Simulation summary

PBEsol predicts that an Au-for-Zn substitution in ZnInGaO4 (IGZO) (R3m) (ordered structure, +1 charge state) (remark: its small supercell probably lowers the symmetry) has an on-site force constant of Au (softest direction) of 7.5 eV/Å², an on-site force constant of Au (intermediate direction) of 30.4 eV/Å² and an on-site force constant of Au (stiffest direction) of 33.9 eV/Å².
r2SCAN+rVV10 in VASP gives Hf(NEt2)4 adsorbed on dried amorphous SiO2, with strained, exposed Si and 1.4 free OH per nm² (coverage 0.34 per nm², intact) (remark: this method missed its lab check; one small patch, and a learned potential made the glass; the surface is metastable, as it has a lower form; at best metastable, as a reacted form is lower in r2SCAN+rVV10) an adsorption energy (negative if bound) of -1.68 eV.
PBEsol ΔSCF on r2SCAN+rVV10 geometries predicts that a surface O atom (bonded to 2 Hf; accepting an H bond from O; 0.3 Å below the surface's top heavy atom; one of 4 alike) of hydroxylated monoclinic HfO2(001), with 7.6 bridging OH per nm² (remark: its lab check passed, but had no case like this) has a core-level O 1s binding energy (from the vacuum level, calibrated to one measured line) of 534.83 eV and a core-level O 1s binding-energy shift (relative to the substrate's own line) of -0.58 eV.
rev-vdW-DF2//r2SCAN+rVV10 gives the reaction [C5H7O2]* + Ru(PhEt)(Et-chd) → [C5H7O2]Ru(PhEt)* + Et-chd (Ru(PhEt)(Et-chd) = (1-ethyl-1,4-cyclohexadiene)(ethylbenzene)ruthenium) at a full inhibitor layer of acetylacetone (enol) (bound by Hacac → C5H7O2* + ½ H2; 2.5 per nm²) on bare (0001) face of ruthenium (slab cell with a surface area of 1.57 nm²) (remark: not checked against measurements; from a constrained structure, not a true saddle; the constraint may raise the top; the true top may be higher) a transition-state energy (relative to the separated reactants) of 1.90 eV and an activation barrier (from the adsorbed state) of 2.80 eV.